| compound | theory | remark | result |
|---|---|---|---|
| isolated Mo adatom on Rh(111) covered with 0.25 ML of Cl | DFT (PBEsol) | the adatom is metastable, as it's lower once it enters or rearranges the surface; the added element's arrangement is assumed | shortest distance to an Rh atom at the most stable adsorption site 2.26 Å; vertical adatom height in the most favourable adsorption site, referenced to the clean surface's outermost atom -0.03 Å; Bader charge q in the most favorable site 1.18 e; abs(m_s) of the adatom from Hirshfeld partitioning, lowest-energy adsorption site 0.00 μB |
| single Ru adatom on 2 ML pseudomorphic Rh/Ru(0001) | DFT (PBEsol) | functionals disagree on its spin; the added element's arrangement is assumed | shortest distance to an Rh atom at the most stable adsorption site 2.33 Å; vertical adatom height in the most favourable adsorption site, referenced to the clean surface's outermost atom 1.61 Å; Bader charge q in the most favorable site 0.18 e; abs(m_s) of the adatom from Hirshfeld partitioning, lowest-energy adsorption site 0.00 μB; relative energy of the hcp site with respect to the fcc site -0.274 eV |